Simulation summary

Task: estimate the LAK on r2SCAN geometries result for an O atom (bonded to 3 Ga at 1.87 to 1.94 Å) in amorphous InGaZnO₄ with a low mass density of 5.24 g cm⁻³ (pristine, quenched model 7) (remark: such values missed their lab check; a learned potential made the glass).
Answer: NQCC C_Q for ¹⁷O 4.27 MHz